Q: What does r2SCAN+rVV10 give for KSiB₃ (R3̄m)?
A: The ΔH_f is -0.1 eV/atom.